DFT (r2SCAN) gives Pd₃SrAs₂ (C2/m) a mean Bader charge (Sr) of 1.42 e, a mean Bader charge (Pd) of -0.23 e and a mean Bader charge (As) of -0.37 e.
DFT (r2SCAN) gives Sn₃In₂Ba₃ (Cmcm) a mean Bader charge (Ba) of 1.19 e, a mean Bader charge (In) of -0.28 e and a mean Bader charge (Sn) of -1.00 e.
r2SCAN+U predicts that beta-V₂Mn₂O₇ has a mean Bader charge (Mn) of 1.64 e, a mean Bader charge (V) of 2.31 e and a mean Bader charge (O) of -1.13 e.
r2SCAN+rVV10 predicts that Sr₈AsN₄ (C2/m) has a mean Bader charge (Sr) of 1.29 e, a mean Bader charge (As) of -2.29 e and a mean Bader charge (N) of -2.01 e.